Relaxed structures from a DFT study of interstitial Ga at the Frank partial of interstitial type in Si (Fd-3m)

They can include metastable forms and reference structures, such as a clean host or a free molecule. Learned potentials proposed many of the starting structures, and made any amorphous part.

The defect in the dipole's cell (GaSi624, charge +1), relaxed in r2SCAN:
625
Lattice="20.0514 -20.3168 -0.0005 20.2121 20.3168 -0.0013 0 0 15.3992" pbc="T T T"
Si 25.359 -12.392 0.021
Si 18.648 -9.757 0.018
Si 14.119 -9.158 0.003
Si 20.897 -9.011 0.04
Si 14.132 -6.768 0.042
Si 25.547 6.798 0.045
Si 18.794 9.021 0.039
Si 25.574 9.189 0.002
Si 21.042 9.772 0.017
Si 14.338 12.397 0.022
Si 25.372 -10.049 0.059
Si 27.657 -9.521 0.104
Si 27.652 -7.139 0.122
Si 20.916 -6.661 0.079
Si 29.919 -6.568 0.134
Si 23.195 -5.977 0.101
Si 16.367 -5.897 0.067
Si 23.229 -3.603 0.141
Si 16.377 -3.518 0.118
Si 11.797 -2.812 0.12
Si 18.654 -2.739 0.129
Si 21.018 2.75 0.131
Si 23.291 3.536 0.124
Si 16.444 3.605 0.14
Si 23.315 5.916 0.067
Si 16.489 5.98 0.1
Si 9.775 6.562 0.132
Si 18.767 6.67 0.079
Si 12.039 7.143 0.12
Si 12.037 9.524 0.104
Si 14.32 10.054 0.059
Si 29.942 -4.172 0.188
Si 25.515 -2.903 0.172
Si 18.699 -0.367 0.193
Si 20.972 0.378 0.196
Si 14.159 2.895 0.167
Si 27.844 2.894 0.152
Si 9.757 4.165 0.176
Si 25.483 -0.486 0.29
Si 14.17 0.473 0.279
Si 11.911 -0.295 0.424
Si 27.732 0.265 0.482
Si 8.303 -1.339 1.472
Si 31.391 1.348 1.465
Si 6.016 -1.136 1.597
Si 33.679 1.146 1.598
Si 35.856 -1.949 1.74
Si 33.747 -1.115 1.667
Si 5.958 1.126 1.655
Si 3.849 1.957 1.739
Si 37.832 1.982 1.741
Si 22.094 18.349 1.732
Si 19.763 -19.147 1.754
Si 17.57 -15.993 1.838
Si 6.386 -4.767 1.84
Si 8.503 -3.635 1.839
Si 31.194 3.647 1.836
Si 33.313 4.785 1.839
Si 22.133 16.009 1.834
Si 19.948 19.159 1.751
Si 24.121 -16.06 1.869
Si 19.763 -15.201 1.855
Si 26.442 -13.251 1.945
Si 13.082 -13.205 1.866
Si 19.757 -12.87 1.898
Si 15.266 -12.23 1.887
Si 21.991 -12.143 1.92
Si 15.272 -9.872 1.925
Si 10.808 -9.572 1.891
Si 17.501 -9.018 1.947
Si 10.854 -7.193 1.887
Si 33.336 -4.74 1.904
Si 35.629 -4.248 1.869
Si 6.364 4.74 1.898
Si 28.84 7.214 1.887
Si 22.189 9.034 1.946
Si 28.886 9.595 1.888
Si 24.416 9.894 1.925
Si 17.706 12.153 1.92
Si 24.428 12.25 1.886
Si 19.939 12.884 1.897
Si 26.612 13.224 1.865
Si 13.253 13.253 1.948
Si 19.939 15.215 1.854
Si 28.739 -10.44 2.032
Si 22.009 -9.808 1.962
Si 24.285 -9.183 1.986
Si 31.002 -7.497 2.045
Si 24.304 -6.82 2.023
Si 17.515 -6.657 1.988
Si 26.584 -6.205 2.05
Si 12.975 -6.03 1.97
Si 19.777 -5.883 2.008
Si 12.963 -3.594 2.035
Si 19.907 5.894 2.007
Si 26.71 6.065 1.971
Si 13.104 6.208 2.048
Si 22.168 6.672 1.989
Si 15.383 6.827 2.022
Si 8.694 7.497 2.042
Si 15.407 9.19 1.986
Si 17.682 9.818 1.961
Si 10.954 10.441 2.033
Si 26.618 -3.799 2.087
Si 19.805 -3.52 2.05
Si 28.899 -3.166 2.145
Si 22.092 -2.79 2.07
Si 15.223 -2.736 2.05
Si 22.108 -0.413 2.128
Si 17.562 0.422 2.126
Si 24.436 2.745 2.057
Si 17.585 2.798 2.069
Si 10.789 3.157 2.136
Si 19.87 3.531 2.052
Si 26.68 3.631 2.086
Si 13.066 3.801 2.083
Si 15.297 -0.341 2.177
Si 24.371 0.349 2.187
Si 10.877 0.719 2.423
Si 28.817 -0.733 2.453
Si 8.829 -0.07 3.334
Si 30.868 0.08 3.333
Si 5.04 -1.927 3.545
Si 34.656 1.94 3.545
Si 32.537 -1.589 3.579
Si 2.886 -1.158 3.647
Si 36.812 1.17 3.645
Si 7.158 1.596 3.574
Si 20.77 -18.341 3.683
Si 36.851 -1.143 3.664
Si 2.854 1.155 3.665
Si 18.936 18.354 3.679
Si 20.837 -15.999 3.775
Si 23.053 -15.261 3.797
Si 16.471 -15.227 3.766
Si 16.432 -12.906 3.808
Si 23.08 -12.948 3.842
Si 18.645 -12.098 3.826
Si 11.954 -10.232 3.816
Si 9.705 -6.54 3.802
Si 5.183 -4.216 3.756
Si 9.726 -4.15 3.787
Si 32.248 -3.875 3.82
Si 7.446 3.882 3.819
Si 29.965 4.165 3.784
Si 34.515 4.23 3.754
Si 29.989 6.556 3.8
Si 32.122 7.72 3.794
Si 27.737 10.25 3.814
Si 21.049 12.113 3.825
Si 27.783 12.614 3.793
Si 23.261 12.923 3.806
Si 16.615 12.958 3.841
Si 23.227 15.244 3.765
Si 16.647 15.271 3.798
Si 18.862 16.012 3.774
Si 25.359 -12.392 3.871
Si 25.372 -10.049 3.909
Si 18.648 -9.758 3.868
Si 14.115 -9.165 3.853
Si 20.896 -9.01 3.889
Si 14.131 -6.772 3.892
Si 20.919 -6.659 3.929
Si 16.365 -5.9 3.917
Si 23.32 5.914 3.915
Si 16.488 5.98 3.95
Si 18.766 6.671 3.929
Si 25.552 6.797 3.893
Si 18.794 9.021 3.889
Si 25.574 9.188 3.852
Si 21.041 9.773 3.867
Si 14.32 10.055 3.91
Si 14.337 12.397 3.873
Si 27.656 -9.52 3.954
Si 27.652 -7.139 3.971
Si 29.917 -6.562 3.985
Si 23.198 -5.972 3.951
Si 29.937 -4.167 4.033
Si 23.238 -3.596 3.991
Si 16.376 -3.52 3.968
Si 25.524 -2.888 4.02
Si 11.796 -2.812 3.969
Si 18.653 -2.739 3.979
Si 18.7 -0.367 4.043
Si 20.973 0.378 4.046
Si 21.019 2.75 3.981
Si 27.895 2.823 3.978
Si 14.158 2.894 4.017
Si 23.294 3.533 3.974
Si 16.442 3.605 3.99
Si 9.757 4.165 4.026
Si 9.775 6.562 3.982
Si 12.039 7.143 3.97
Si 12.037 9.524 3.954
Si 25.511 -0.466 4.133
Si 14.169 0.473 4.129
Si 11.91 -0.295 4.274
Si 27.77 0.304 4.285
Si 8.304 -1.339 5.322
Si 31.392 1.352 5.323
Si 6.017 -1.136 5.447
Si 33.68 1.146 5.448
Si 33.74 -1.115 5.507
Si 5.961 1.126 5.505
Si 19.752 -19.146 5.599
Si 35.85 -1.947 5.588
Si 3.853 1.957 5.588
Si 37.817 1.98 5.58
Si 22.093 18.35 5.581
Si 19.946 19.16 5.599
Si 24.122 -16.06 5.719
Si 17.566 -15.995 5.684
Si 19.76 -15.202 5.703
Si 13.082 -13.208 5.715
Si 19.756 -12.871 5.747
Si 15.265 -12.231 5.736
Si 10.807 -9.574 5.739
Si 10.854 -7.195 5.736
Si 6.387 -4.768 5.689
Si 33.333 -4.732 5.748
Si 35.627 -4.247 5.718
Si 8.504 -3.635 5.689
Si 31.19 3.648 5.685
Si 6.365 4.741 5.747
Si 33.308 4.783 5.686
Si 28.836 7.213 5.733
Si 28.885 9.592 5.737
Si 24.428 12.252 5.734
Si 19.938 12.885 5.746
Si 26.613 13.223 5.714
Si 19.938 15.215 5.703
Si 22.131 16.01 5.684
Si 26.443 -13.251 5.794
Si 21.99 -12.143 5.769
Si 15.272 -9.874 5.774
Si 22.01 -9.808 5.811
Si 24.285 -9.182 5.836
Si 17.5 -9.018 5.796
Si 17.515 -6.657 5.838
Si 12.974 -6.032 5.82
Si 26.714 6.052 5.816
Si 22.168 6.672 5.835
Si 22.189 9.034 5.794
Si 15.407 9.19 5.836
Si 17.681 9.819 5.81
Si 24.415 9.897 5.771
Si 17.705 12.154 5.769
Si 13.251 13.258 5.795
Si 28.739 -10.439 5.882
Si 31.001 -7.496 5.892
Si 24.305 -6.819 5.872
Si 26.585 -6.202 5.898
Si 19.777 -5.882 5.857
Si 26.62 -3.794 5.934
Si 12.963 -3.595 5.884
Si 19.807 -3.519 5.899
Si 22.094 -2.788 5.918
Si 15.222 -2.737 5.899
Si 24.459 2.748 5.899
Si 17.582 2.798 5.917
Si 19.866 3.531 5.899
Si 26.719 3.612 5.883
Si 13.066 3.801 5.933
Si 19.907 5.894 5.856
Si 13.104 6.208 5.898
Si 15.383 6.827 5.872
Si 8.694 7.498 5.892
Si 10.954 10.442 5.882
Si 28.899 -3.151 5.988
Si 22.116 -0.412 5.975
Si 15.296 -0.342 6.027
Si 17.56 0.422 5.974
Si 24.382 0.353 6.029
Si 10.789 3.157 5.986
Si 28.814 -0.71 6.281
Si 10.877 0.719 6.273
Si 8.829 -0.07 7.185
Si 30.866 0.078 7.185
Si 5.04 -1.927 7.393
Si 32.538 -1.587 7.426
Si 7.159 1.596 7.426
Si 34.659 1.94 7.393
Si 20.769 -18.341 7.525
Si 2.886 -1.158 7.496
Si 36.849 -1.143 7.511
Si 2.853 1.155 7.511
Si 36.814 1.17 7.495
Si 18.935 18.354 7.528
Si 20.837 -16 7.622
Si 23.053 -15.261 7.646
Si 16.471 -15.227 7.614
Si 5.183 -4.216 7.604
Si 9.726 -4.15 7.636
Si 29.964 4.169 7.631
Si 34.515 4.23 7.6
Si 29.988 6.559 7.647
Si 32.123 7.721 7.642
Si 27.784 12.614 7.643
Si 23.226 15.244 7.614
Si 16.647 15.272 7.646
Si 18.862 16.012 7.623
Si 16.432 -12.905 7.656
Si 23.08 -12.948 7.69
Si 25.359 -12.392 7.72
Si 18.645 -12.098 7.675
Si 11.954 -10.232 7.665
Si 18.648 -9.758 7.717
Si 14.115 -9.165 7.702
Si 20.897 -9.009 7.738
Si 14.131 -6.773 7.741
Si 9.705 -6.54 7.651
Si 32.249 -3.874 7.669
Si 7.446 3.882 7.669
Si 25.549 6.801 7.73
Si 18.794 9.021 7.738
Si 25.573 9.191 7.696
Si 21.041 9.773 7.716
Si 27.738 10.25 7.663
Si 21.049 12.113 7.674
Si 14.337 12.4 7.72
Si 23.26 12.924 7.655
Si 16.615 12.958 7.691
Si 25.372 -10.048 7.758
Si 27.656 -9.52 7.803
Si 27.652 -7.138 7.818
Si 20.919 -6.659 7.778
Si 29.917 -6.561 7.83
Si 23.198 -5.971 7.799
Si 16.365 -5.9 7.766
Si 23.238 -3.595 7.84
Si 16.376 -3.52 7.817
Si 11.796 -2.812 7.819
Si 18.653 -2.739 7.827
Si 21.019 2.75 7.824
Si 27.893 2.829 7.812
Si 23.294 3.534 7.809
Si 16.442 3.604 7.839
Si 23.318 5.915 7.764
Si 16.489 5.98 7.799
Si 9.776 6.562 7.832
Si 18.766 6.671 7.777
Si 12.039 7.143 7.819
Si 12.037 9.524 7.803
Si 14.32 10.056 7.758
Si 29.938 -4.164 7.872
Si 25.524 -2.886 7.866
Si 18.698 -0.368 7.89
Si 20.971 0.378 7.888
Si 14.158 2.894 7.867
Si 9.757 4.166 7.876
Si 25.514 -0.465 7.98
Si 14.169 0.473 7.979
Si 11.911 -0.295 8.124
Si 27.773 0.31 8.127
Si 8.303 -1.339 9.172
Si 31.394 1.354 9.172
Si 6.016 -1.136 9.297
Si 33.682 1.146 9.294
Si 19.762 -19.147 9.445
Si 35.853 -1.948 9.437
Si 33.743 -1.116 9.352
Si 5.957 1.126 9.355
Si 3.848 1.957 9.437
Si 37.831 1.982 9.423
Si 22.094 18.35 9.43
Si 19.948 19.159 9.447
Si 17.57 -15.993 9.531
Si 6.386 -4.767 9.538
Si 8.503 -3.635 9.538
Si 31.195 3.651 9.528
Si 33.313 4.786 9.534
Si 22.133 16.009 9.534
Si 24.121 -16.06 9.568
Si 19.764 -15.201 9.551
Si 26.442 -13.251 9.644
Si 13.082 -13.205 9.564
Si 19.758 -12.87 9.595
Si 15.266 -12.229 9.585
Si 21.992 -12.143 9.618
Si 15.272 -9.872 9.623
Si 10.808 -9.571 9.588
Si 17.5 -9.018 9.645
Si 10.854 -7.193 9.585
Si 33.334 -4.734 9.595
Si 35.629 -4.247 9.568
Si 6.364 4.74 9.597
Si 28.841 7.215 9.582
Si 22.189 9.035 9.643
Si 28.887 9.595 9.588
Si 24.415 9.896 9.618
Si 17.706 12.153 9.617
Si 24.428 12.252 9.583
Si 19.939 12.884 9.595
Si 26.612 13.225 9.562
Si 13.252 13.257 9.644
Si 19.939 15.215 9.552
Si 28.739 -10.44 9.73
Si 22.01 -9.808 9.66
Si 24.285 -9.182 9.685
Si 31.002 -7.496 9.738
Si 24.304 -6.819 9.721
Si 17.515 -6.657 9.687
Si 26.585 -6.203 9.746
Si 12.975 -6.03 9.669
Si 19.776 -5.883 9.706
Si 12.963 -3.594 9.734
Si 19.805 -3.52 9.748
Si 15.223 -2.736 9.749
Si 24.438 2.75 9.741
Si 19.87 3.531 9.746
Si 26.679 3.647 9.679
Si 19.907 5.894 9.705
Si 26.707 6.077 9.658
Si 13.104 6.208 9.747
Si 22.167 6.673 9.684
Si 15.384 6.827 9.721
Si 8.694 7.498 9.741
Si 15.408 9.19 9.684
Si 17.682 9.818 9.66
Si 10.954 10.442 9.731
Si 26.619 -3.795 9.78
Si 28.902 -3.163 9.83
Si 22.092 -2.79 9.766
Si 22.104 -0.413 9.82
Si 17.562 0.422 9.824
Si 17.585 2.798 9.766
Si 10.789 3.157 9.836
Si 13.066 3.801 9.783
Si 15.298 -0.341 9.877
Si 24.365 0.352 9.864
Si 28.831 -0.719 10.119
Si 10.876 0.719 10.123
Si 8.828 -0.07 11.034
Si 30.882 0.075 11.034
Si 5.04 -1.927 11.244
Si 34.684 1.949 11.223
Si 32.549 -1.593 11.275
Si 2.885 -1.158 11.346
Si 36.833 1.17 11.337
Si 7.157 1.596 11.274
Si 20.767 -18.341 11.378
Si 36.854 -1.144 11.358
Si 2.852 1.155 11.362
Si 34.526 4.236 11.444
Si 18.939 18.353 11.376
Si 20.836 -15.999 11.473
Si 23.052 -15.261 11.496
Si 16.481 -15.224 11.462
Si 16.437 -12.902 11.505
Si 23.08 -12.948 11.54
Si 18.648 -12.097 11.524
Si 11.955 -10.225 11.515
Si 9.706 -6.539 11.5
Si 5.183 -4.216 11.455
Si 9.726 -4.149 11.486
Si 32.253 -3.879 11.52
Si 7.445 3.882 11.519
Si 29.976 4.181 11.476
Si 29.991 6.572 11.503
Si 32.128 7.729 11.492
Si 25.572 9.195 11.546
Si 27.736 10.254 11.511
Si 21.05 12.112 11.524
Si 27.783 12.618 11.492
Si 23.261 12.922 11.506
Si 16.616 12.956 11.539
Si 23.227 15.243 11.464
Si 16.649 15.269 11.494
Si 18.864 16.011 11.473
Si 25.359 -12.392 11.57
Si 25.372 -10.049 11.608
Si 18.648 -9.757 11.566
Si 14.117 -9.161 11.551
Si 20.896 -9.011 11.588
Si 14.131 -6.77 11.591
Si 20.915 -6.662 11.628
Si 23.194 -5.979 11.649
Si 16.366 -5.898 11.616
Si 27.827 2.876 11.625
Si 23.315 5.918 11.613
Si 16.489 5.98 11.649
Si 18.767 6.67 11.627
Si 25.544 6.806 11.579
Si 18.794 9.021 11.588
Si 21.042 9.772 11.566
Si 14.321 10.054 11.607
Si 14.338 12.396 11.568
Si 27.656 -9.521 11.652
Si 27.652 -7.139 11.667
Si 29.919 -6.568 11.68
Si 29.942 -4.173 11.715
Si 23.226 -3.605 11.69
Si 16.377 -3.519 11.667
Si 25.512 -2.909 11.716
Si 11.797 -2.812 11.669
Si 18.654 -2.739 11.677
Si 18.7 -0.367 11.742
Si 20.974 0.378 11.741
Si 21.019 2.75 11.675
Si 14.159 2.895 11.717
Si 23.292 3.537 11.661
Si 16.444 3.605 11.689
Si 9.757 4.165 11.726
Si 9.775 6.562 11.681
Si 12.039 7.143 11.669
Si 12.037 9.524 11.652
Si 25.45 -0.494 11.824
Si 14.17 0.473 11.829
Si 27.696 0.256 11.92
Si 11.911 -0.295 11.974
Si 8.303 -1.339 13.022
Si 31.53 1.349 13.014
Si 6.016 -1.136 13.146
Si 33.757 -1.135 13.202
Si 5.958 1.126 13.205
Si 33.803 1.128 13.155
Si 19.757 -19.147 13.298
Si 35.869 -1.958 13.286
Si 3.849 1.957 13.288
Si 37.824 1.982 13.281
Si 22.093 18.35 13.281
Si 19.947 19.159 13.298
Si 24.12 -16.06 13.418
Si 17.569 -15.993 13.384
Si 19.763 -15.202 13.403
Si 13.098 -13.175 13.413
Si 19.756 -12.871 13.446
Si 15.281 -12.216 13.435
Si 10.808 -9.568 13.438
Si 10.854 -7.191 13.435
Si 6.386 -4.767 13.389
Si 33.339 -4.742 13.444
Si 35.635 -4.256 13.418
Si 8.504 -3.635 13.388
Si 31.251 3.685 13.378
Si 6.364 4.74 13.447
Si 33.358 4.823 13.386
Si 28.832 7.227 13.431
Si 28.883 9.604 13.436
Si 24.429 12.25 13.435
Si 19.939 12.884 13.446
Si 26.612 13.224 13.414
Si 19.939 15.215 13.402
Si 22.133 16.008 13.384
Si 26.442 -13.251 13.494
Si 21.991 -12.144 13.469
Si 15.278 -9.862 13.473
Si 22.009 -9.809 13.51
Si 24.284 -9.185 13.535
Si 17.505 -9.013 13.495
Si 17.517 -6.653 13.537
Si 12.976 -6.03 13.519
Si 26.697 6.085 13.511
Si 22.168 6.673 13.536
Si 22.19 9.034 13.494
Si 15.408 9.19 13.535
Si 17.682 9.819 13.51
Si 24.417 9.893 13.472
Si 17.706 12.153 13.468
Si 13.255 13.251 13.493
Si 28.739 -10.439 13.581
Si 31.003 -7.496 13.591
Si 24.301 -6.823 13.572
Si 26.584 -6.211 13.598
Si 19.778 -5.881 13.557
Si 26.607 -3.804 13.635
Si 12.964 -3.593 13.584
Si 19.805 -3.518 13.599
Si 22.091 -2.789 13.618
Si 15.223 -2.736 13.599
Ga 29.128 1.858 13.631
Si 17.586 2.798 13.617
Si 24.43 2.754 13.6
Si 19.872 3.531 13.598
Si 26.661 3.66 13.579
Si 13.067 3.801 13.632
Si 19.907 5.894 13.556
Si 13.104 6.208 13.597
Si 15.384 6.827 13.571
Si 8.693 7.498 13.591
Si 10.954 10.442 13.581
Si 28.898 -3.21 13.683
Si 22.108 -0.411 13.677
Si 15.298 -0.341 13.726
Si 17.562 0.422 13.674
Si 24.371 0.353 13.735
Si 10.789 3.157 13.685
Si 28.79 -0.77 14.024
Si 10.877 0.719 13.973
Si 8.828 -0.07 14.884
Si 30.906 0.046 14.869
Si 5.04 -1.927 15.093
Si 32.575 -1.619 15.131
Si 7.157 1.596 15.125
Si 34.691 1.951 15.119
Si 20.766 -18.342 15.229
Si 2.886 -1.158 15.196
Si 36.853 -1.144 15.214
Si 2.852 1.155 15.212
Si 36.838 1.169 15.204
Si 18.939 18.353 15.229
Si 20.836 -16 15.324
Si 23.052 -15.261 15.346
Si 16.482 -15.223 15.317
Si 5.183 -4.216 15.305
Si 9.726 -4.15 15.337
Si 29.973 4.212 15.344
Si 34.526 4.239 15.309
Si 29.998 6.596 15.341
Si 32.135 7.738 15.342
Si 27.783 12.616 15.344
Si 23.227 15.243 15.314
Si 16.65 15.268 15.349
Si 18.864 16.011 15.324
Si 16.436 -12.902 15.359
Si 23.08 -12.948 15.391
Si 18.648 -12.097 15.376
Si 11.958 -10.218 15.364
Si 9.706 -6.54 15.351
Si 32.256 -3.898 15.37
Si 7.445 3.882 15.369
Si 27.737 10.252 15.365
Si 21.05 12.112 15.375
Si 23.261 12.922 15.356
Si 16.616 12.955 15.392
